At the r2SCAN+rVV10 level, tetragonal (P4mm) PbTiO₃(001) sandwiched between VO₂-terminated SrVO₃(001) electrodes under short-circuit conditions (17 cation planes thick, ending in PbO, cubic perovskite SrVO3 strained to fit the film, abrupt single-domain model, planes counted from the interface that the polarization points away from) (remark: not checked against measurements) shows a mean cation Bader charge in cation plane 7 of 1.43 e, a mean cation Bader charge in cation plane 8 of 2.30 e, a mean cation Bader charge in cation plane 9 of 1.43 e, a mean cation Bader charge in cation plane 10 of 2.30 e, a mean cation Bader charge in cation plane 11 of 1.43 e and a mean cation Bader charge in cation plane 12 of 2.30 e.

According to r2SCAN+rVV10, a NiAl/ZrO₂/NiAl capacitor (polar Pca2_1 (001) film, (110) electrodes, short-circuited) (8-cation-layer film, NiAl (CsCl structure) strained to the film lattice, abrupt monodomain model, polarization referenced to the cubic fluorite phase and pointing from the first layer to the last) (remark: not checked against measurements; the electrode is strained by up to 7.8%; an electrode reconstructed) has a mean cation Bader charge in cation plane 7 of 2.67 e and a mean cation Bader charge in cation plane 8 of 2.36 e.

According to r2SCAN+rVV10, (0001)-oriented wurtzite-type AlN between N-terminated MoN(0001) electrodes at zero bias (single-domain ferroelectric 8 cation planes thick, misfit taken up by straining NiAs-type MoN, abrupt interfaces, P directed from plane 1 toward the opposite interface) (remark: not checked against measurements; an electrode reconstructed) has a mean cation Bader charge in cation plane 7 of 2.40 e and a mean cation Bader charge in cation plane 8 of 2.41 e.

According to r2SCAN+rVV10, tetragonal (P4mm) KNbO₃(001) sandwiched between SrO-terminated SrVO₃(001) electrodes under short-circuit conditions (17 cation planes thick, ending in NbO2, cubic perovskite SrVO3 strained to fit the film, abrupt single-domain model, planes counted from the interface that the polarization points away from) (remark: not checked against measurements) has a mean cation Bader charge in cation plane 7 of 2.85 e, a mean cation Bader charge in cation plane 8 of 0.83 e, a mean cation Bader charge in cation plane 9 of 2.85 e, a mean cation Bader charge in cation plane 10 of 0.83 e, a mean cation Bader charge in cation plane 11 of 2.84 e and a mean cation Bader charge in cation plane 12 of 0.83 e.

According to r2SCAN+rVV10, a short-circuited RuO₂(100)/AlN(0001)/RuO₂(100) capacitor with a wurtzite film and O-terminated electrodes (8 cation planes thick, rutile RuO2 strained to fit the film, single domain, planes counted from the interface that the polarization points away from) (remark: not checked against measurements; an electrode reconstructed; an interface reacted) has a mean cation Bader charge in cation plane 7 of 2.40 e and a mean cation Bader charge in cation plane 8 of 2.39 e.

At the r2SCAN+rVV10 level, ferroelectric t-BaTiO₃(001) (P4mm) between (001)-oriented iron plates with no voltage across them (17 cation planes thick, ending in BaO, bcc Fe strained to fit the film, abrupt single-domain model, planes counted from the interface that the polarization points away from) (remark: not checked against measurements) shows a mean cation Bader charge in cation plane 7 of 1.56 e, a mean cation Bader charge in cation plane 8 of 2.28 e, a mean cation Bader charge in cation plane 9 of 1.56 e, a mean cation Bader charge in cation plane 10 of 2.28 e, a mean cation Bader charge in cation plane 11 of 1.56 e and a mean cation Bader charge in cation plane 12 of 2.28 e.

According to r2SCAN+rVV10, a shorted metal-ferroelectric-metal structure of Pca2_1 HfO₂(001) with B-terminated ZrB₂(0001) as top and bottom electrodes (8-cation-layer film, ZrB₂ (AlB₂ structure) strained to the film lattice, abrupt monodomain model, polarization referenced to the cubic fluorite phase and pointing from the first layer to the last) (remark: not checked against measurements) has a mean cation Bader charge in cation plane 7 of 2.66 e and a mean cation Bader charge in cation plane 8 of 2.47 e.

According to r2SCAN+rVV10, a short-circuited capacitor of tetragonal P4mm BaTiO₃(001) with TiC(001) electrodes (17 cation planes thick, ending in BaO, rock-salt TiC strained to fit the film, abrupt single-domain model, planes counted from the interface that the polarization points away from) (remark: not checked against measurements; the electrode is strained by up to 8.2%) has a mean cation Bader charge in cation plane 7 of 1.56 e, a mean cation Bader charge in cation plane 8 of 2.28 e, a mean cation Bader charge in cation plane 9 of 1.56 e, a mean cation Bader charge in cation plane 10 of 2.28 e, a mean cation Bader charge in cation plane 11 of 1.56 e and a mean cation Bader charge in cation plane 12 of 2.29 e.

According to r2SCAN+rVV10, a shorted capacitor of tetragonal (P4mm) PbTiO3 (001) between Ag(001) electrodes (17 cation planes thick, ending in TiO2, fcc Ag strained to fit the film, abrupt single-domain model, planes counted from the interface that the polarization points away from) (remark: not checked against measurements; the electrode is strained by up to 5.0%) has a mean cation Bader charge in cation plane 7 of 2.31 e, a mean cation Bader charge in cation plane 8 of 1.43 e, a mean cation Bader charge in cation plane 9 of 2.31 e, a mean cation Bader charge in cation plane 10 of 1.43 e, a mean cation Bader charge in cation plane 11 of 2.31 e and a mean cation Bader charge in cation plane 12 of 1.43 e.

At the r2SCAN+rVV10 level, a shorted capacitor of wurtzite Al0.67Sc0.33N (0001) between Pt(111) electrodes (8 cation planes thick, ordered alloy with zigzag chains of the rarer cation, fcc Pt strained to fit the film, abrupt single-domain model, planes counted from the interface that the polarization points away from) (remark: not checked against measurements) shows a mean cation Bader charge in cation plane 7 of 2.23 e and a mean cation Bader charge in cation plane 8 of 2.19 e.

At the r2SCAN+rVV10 level, a shorted capacitor of wurtzite Al0.67Sc0.33N (0001) between Mo(110) electrodes (8 cation planes thick, ordered alloy with zigzag chains of the rarer cation, bcc Mo strained to fit the film, abrupt single-domain model, with 1 N added for each outermost cation at its top interface, polarized toward the top interface, planes counted from the interface that the polarization points away from) (remark: not checked against measurements) shows a mean cation Bader charge in cation plane 7 of 2.22 e and a mean cation Bader charge in cation plane 8 of 2.23 e.

According to r2SCAN+rVV10, tetragonal (P4mm) BaTiO₃(001) sandwiched between IrO₂-terminated SrIrO₃(001) electrodes under short-circuit conditions (17 cation planes thick, ending in BaO, cubic perovskite SrIrO3 strained to fit the film, abrupt single-domain model, planes counted from the interface that the polarization points away from) (remark: not checked against measurements) has a mean cation Bader charge in cation plane 7 of 1.56 e, a mean cation Bader charge in cation plane 8 of 2.30 e, a mean cation Bader charge in cation plane 9 of 1.56 e, a mean cation Bader charge in cation plane 10 of 2.30 e, a mean cation Bader charge in cation plane 11 of 1.56 e and a mean cation Bader charge in cation plane 12 of 2.30 e.

According to r2SCAN+rVV10, a shorted capacitor of polar (Pca21) Hf0.5Zr0.5O2 (001) between Ti-ended TiN(111) electrodes (8 cation planes thick, ordered alloy, rock-salt TiN strained to fit the film, abrupt single-domain model, polarization counted from cubic fluorite, with 1/6 O removed for each outermost cation at its top interface, polarized toward the top interface, planes counted from the interface that the polarization points away from) (remark: not checked against measurements) has a mean cation Bader charge in cation plane 7 of 2.63 e and a mean cation Bader charge in cation plane 8 of 1.75 e.

According to r2SCAN+rVV10, a short-circuited Au(111)/HfO₂(001)/Au(111) capacitor with a polar Pca2_1 film (8 cation planes thick, fcc Au strained to fit the film, abrupt single-domain model, polarization counted from cubic fluorite, planes counted from the interface that the polarization points away from) (remark: not checked against measurements; an electrode reconstructed) has a mean cation Bader charge in cation plane 7 of 2.66 e and a mean cation Bader charge in cation plane 8 of 2.54 e.

At the r2SCAN+rVV10 level, a shorted capacitor of tetragonal (P4mm) PbTiO3 (001) between Pt(001) electrodes (13 cation planes thick, ending in TiO2, fcc Pt strained to fit the film, abrupt single-domain model, planes counted from the interface that the polarization points away from) (remark: not checked against measurements) shows a mean cation Bader charge in cation plane 7 of 2.30 e, a mean cation Bader charge in cation plane 8 of 1.43 e, a mean cation Bader charge in cation plane 9 of 2.29 e, a mean cation Bader charge in cation plane 10 of 1.43 e, a mean cation Bader charge in cation plane 11 of 2.29 e and a mean cation Bader charge in cation plane 12 of 1.43 e.

At the r2SCAN+rVV10 level, a short-circuited Pt(111)/wurtzite AlN(0001)/Pt(111) capacitor (12 cation monolayers numbered in the direction of the polarization, single-domain state, abrupt contacts to face-centred cubic Pt strained onto the film) (remark: not checked against measurements; an electrode reconstructed) shows a mean cation Bader charge in cation plane 7 of 2.40 e, a mean cation Bader charge in cation plane 8 of 2.40 e, a mean cation Bader charge in cation plane 9 of 2.40 e, a mean cation Bader charge in cation plane 10 of 2.40 e, a mean cation Bader charge in cation plane 11 of 2.40 e and a mean cation Bader charge in cation plane 12 of 2.35 e.

At the r2SCAN+rVV10 level, a short-circuited W(110)/Hf₀.₅Zr₀.₅O₂(001)/W(110) capacitor with a polar Pca2_1 film (8 cation planes thick, ordered alloy, bcc W strained to fit the film, abrupt single-domain model, polarization counted from cubic fluorite, with 1/6 O removed for each outermost cation at its top interface, polarized toward the top interface, planes counted from the interface that the polarization points away from) (remark: not checked against measurements) shows a mean cation Bader charge in cation plane 7 of 2.66 e and a mean cation Bader charge in cation plane 8 of 2.21 e.

According to r2SCAN+rVV10, a short-circuited Pt(110)/Hf₀.₅Zr₀.₅O₂(001)/Pt(110) capacitor with a polar Pca2_1 film (8 cation planes thick, ordered alloy, fcc Pt strained to fit the film, abrupt single-domain model, polarization counted from cubic fluorite, polarized from bottom to top, with one O moved from the film's outermost layer into the electrode at the bottom interface, one per 79 Å², neutral cell, planes counted from the interface that the polarization points away from) (remark: not checked against measurements; the electrode is strained by up to 5.7%; an electrode reconstructed; the defect is spread over several sites) has a mean cation Bader charge in cation plane 7 of 2.67 e and a mean cation Bader charge in cation plane 8 of 2.51 e.

According to r2SCAN+rVV10, a shorted capacitor of polar (Pca21) ZrO2 (001) between V-ended VN(111) electrodes (8 cation planes thick, rock-salt VN strained to fit the film, abrupt single-domain model, polarization counted from cubic fluorite, planes counted from the interface that the polarization points away from) (remark: not checked against measurements; the electrode is strained by up to 5.0%) has a mean cation Bader charge in cation plane 7 of 2.67 e and a mean cation Bader charge in cation plane 8 of 2.19 e.

At the r2SCAN+rVV10 level, the VN(110)/wz-AlN(0001)/VN(110) stack in short circuit (8 cation monolayers, rocksalt VN epitaxially strained to the film, atomically sharp interfaces, monodomain, layers counted along P) (remark: not checked against measurements; the electrode is strained by up to 7.3%; an electrode reconstructed) shows a mean cation Bader charge in cation plane 7 of 2.40 e and a mean cation Bader charge in cation plane 8 of 2.32 e.

According to r2SCAN+rVV10, a shorted capacitor of wurtzite AlN (0001) between IrAl(110) electrodes (8 cation planes thick, CsCl-type IrAl strained to fit the film, abrupt single-domain model, planes counted from the interface that the polarization points away from) (remark: not checked against measurements; the electrode is strained by up to 5.8%) has a mean cation Bader charge in cation plane 7 of 2.40 e and a mean cation Bader charge in cation plane 8 of 2.27 e.

According to r2SCAN+rVV10, a shorted capacitor of polar (Pca21) Hf0.5Zr0.5O2 (001) on W(110) and under Mo(110) (8 cation planes thick, ordered alloy, bcc W and bcc Mo strained to fit the film, abrupt single-domain model, polarization counted from cubic fluorite, polarized toward the top interface, planes counted from the interface that the polarization points away from) (remark: not checked against measurements) has a mean cation Bader charge in cation plane 7 of 2.66 e and a mean cation Bader charge in cation plane 8 of 2.26 e.

According to r2SCAN+rVV10, a shorted capacitor of tetragonal (P4mm) PbZr0.5Ti0.5O3 (001) between Cu(001) electrodes (17 cation planes thick, ending in (Zr,Ti)O2, ordered alloy, fcc Cu strained to fit the film, abrupt single-domain model, planes counted from the interface that the polarization points away from) (remark: not checked against measurements) has a mean cation Bader charge in cation plane 7 of 2.47 e, a mean cation Bader charge in cation plane 8 of 1.40 e, a mean cation Bader charge in cation plane 9 of 2.47 e, a mean cation Bader charge in cation plane 10 of 1.40 e, a mean cation Bader charge in cation plane 11 of 2.47 e and a mean cation Bader charge in cation plane 12 of 1.40 e.

According to r2SCAN+rVV10, a shorted metal-ferroelectric-metal structure of Pca2_1 HfO₂(001) with B-terminated TiB₂(0001) as top and bottom electrodes (8-cation-layer film, TiB₂ (AlB₂ structure) strained to the film lattice, abrupt monodomain model, polarization referenced to the cubic fluorite phase and pointing from the first layer to the last) (remark: not checked against measurements) has a mean cation Bader charge in cation plane 7 of 2.65 e and a mean cation Bader charge in cation plane 8 of 2.47 e.